DFT results

We ran ωB97M-V//ωB97X-D3(BJ) on the gas-phase dissociative electron attachment e⁻ + GeMe3(StBu) → GeMe2(StBu)⁻ + CH3 (remark: not checked against measurements) and found that its 0 K thermochemical limit for the reaction is 1.47 eV. When HfBr$_{4}$ on an amorphous HfO$_{2}$ film surface with [OH] = 6.7 nm⁻² (coverage 0.84 × 10¹⁴ cm⁻², molecular state) is calculated with r²SCAN+rVV10 (remark: not checked against measurements; one small patch, and a learned potential made the glass), the E$_{ads}$ (negative for stable adsorption) is -2.87 eV.